Calculations on an O atom (bonded to 2 In and 1 Ga; 2.87 Å from the defect) at interstitial H (charge -1; as H on metal; nearest metals Ga at 1.6 Å, Zn at 1.7 Å, Ga at 3.1 Å, Ga at 3.1 Å and Ga at 3.1 Å) in underdense amorphous InGaZnO₄ of density 5.53 g/cm³ with LAK on r2SCAN geometries (remark: such values missed their lab check; a learned potential made the glass; usually not the lowest form at this charge) yield an electric quadrupole coupling constant C_Q of the O-17 nucleus of 4.05 MHz.